{"formula": "tetragonal potassium niobate", "case": "uniaxial strain ε = -2.25% along [110]", "xc": "r2SCAN+D3(BJ)-ATM", "remark": "doubtful", "conduction-band effective mass [m_0]": 0.43}